Simulation summary

Formula & System & Functional & Remark & Activation energy E$_{a}$ referenced to the adsorbed state [eV] & Saddle-point energy relative to the isolated reactants [eV] \\
\hline
clean TiN (100) facet & reaction SiMe3Cl → SiC3H9* + Cl* (SiMe3Cl = chlorotrimethylsilane), 1.16 nm² cell & r²SCAN+rVV10 & this method missed its lab check on barriers; its electronic state is in doubt & 1.03 & 0.33 \\